DFT results

Calculations on a top Mn atom (originally bonded to 5 Cl) carrying 2 OH (the surface has 2 Cl fewer) on MnCl2(10-14) (1.58 nm² cell) with r2SCAN+rVV10 yield a q$_{Bader}$(Mn) of 1.46 e, a Σq_Bader over the ligands of -1.46 e, an outward atomic displacement of Mn of -0.26 Å, a shortest manganese–surface bond length of 2.41 Å and a number of bonds still linking the Mn atom to the surface of 3.